{"compound": "WReS4", "system": "two-dimensional crystal", "method": "DFT (PBE)", "WF [eV]": 4.34}
{"compound": "PdAuSn8", "space_group": "C222, orthorhombic", "method": "revPBE", "E_form [eV per atom]": -0.10}
{"compound": "TlNa2", "space_group": "P6/mmm, hexagonal", "method": "DFT (PBEsol)", "ρλ figure of merit for c-axis transport [10⁻¹⁶ Ω m²]": 7.730, "νH": 0.310, "aggregate compressional wave velocity VP [km s⁻¹]": 2.263, "S-wave velocity of the polycrystalline material [km s⁻¹]": 1.187, "Debye temperature ΘD from the average sound velocity [K]": 130.8}
{"compound": "Li2ZrF6", "space_group": "P-31m", "system": "+0.5% biaxial strain in the (0001) plane", "method": "DFT (LDA)", "remark": "doubtful", "electron effective mass [m0]": 4.31}
{"compound": "ZrIr3Si3Ge", "space_group": "Pm, monoclinic", "method": "PW91", "density of states N(E) averaged over approximately EF ± 0.2 eV [states/eV per atom]": 0.317}
{"compound": "RbInZr2O6", "space_group": "I-42m, tetragonal", "method": "MACE-MPA-0+D3(BJ) (machine-learned potential)", "frequency of the lowest Γ-point optical mode (negative values denote imaginary frequencies) [cm⁻¹]": -133.0}
{"compound": "Pb2Sn2I7Br", "system": "two-dimensional crystal, +1% biaxial strain in its plane", "method": "PET-OMat-S (machine-learned potential)", "strain-induced change in total energy [meV/atom]": 0.704, "mean in-plane 2D stress (positive = tensile) [N/m]": 0.181}
{"compound": "Ti", "space_group": "P6/mmm, hexagonal", "system": "+1.6% biaxial strain in the (11-20) plane", "method": "DFT (LDA)", "frequency of the lowest Γ-point optical mode (negative values denote imaginary frequencies) [cm⁻¹]": 125.4}